TaS [I41md]
functional: HSE03
mean density of states in a window of roughly ±0.2 eV centred on EF: 0.434 states/eV per atom
average vF: 5.670 10⁵ m/s

Ru5 Ta1 [Cmmm]
functional: DFT-r2SCAN
density: 13.32 g/cm3
average nearest-neighbor distance: 2.639 Å
lattice parameter along the a axis: 3.829 Å
b-axis length: 11.75 Å
cell parameter along the c axis: 3.805 Å
mean distance d_avg of the 12 nearest atoms from the Ru site: 2.715 Å

Co2As2O7 (cobalt(II) pyroarsenate) [C2/m], P = 15 GPa
functional: PET-OMat-S (machine-learned potential)
remark: without LO-TO splitting
maximum zone-center phonon frequency (no LO-TO splitting): 1020 cm-1

SrAl2S4 (strontium thioaluminate) [I422], biaxially strained by -0.8% in the (110) plane
functional: PBEsol+D3(BJ)
strain energy: 0.979 meV atom⁻¹
half-trace of the in-plane stress tensor (compression negative): -0.925 GPa

BaZrAs2O8 [C2/m]
functional: GW (G₀W₀@HSE06)
calculated direct band gap: 7.236 eV

Na1 O1 Rb1 [R-3m]
functional: PET-OMat-S (machine-learned potential)
B0: 16 GPa

Ni3Sn-type lanthanum trialuminide
functional: DFT-r2SCAN
phonon resistivity ρph perpendicular to c at T = 300 K: 42.97 μΩ-cm
300 K lattice-scattering resistivity along c: 13.19 μΩ-cm
dimensionless electron–phonon coupling λel-ph: 0.287
electron MFP at 300 K: 10.17 nm

SnGe3O6 [R3], at 0.5 GPa
functional: optB88-vdW
volume: 14.4 Å³ per atom